Crystal & Symmetry & Method & Average QTAIM atomic volume of Rb [Å^3] & Average QTAIM atomic volume of Ce [Å^3] & Average QTAIM atomic volume of Rh [Å^3] & Average QTAIM atomic volume of S [Å^3] \\
\hline
RbCeRhS3 & P21/m & r2SCAN+rVV10 & 27.0 & 18.8 & 18.0 & 29.7 \\